Computed values

With hybrid DFT (HSE06), we obtain for Sr2SmAlO5 (space group Fmmm) (remark: 4f levels left out) a theoretical minimum direct band gap of 4.96 eV.

With DFT (r2SCAN), we obtain for Ti2GeO6 (space group C2) a theoretical minimum direct band gap of 4.55 eV.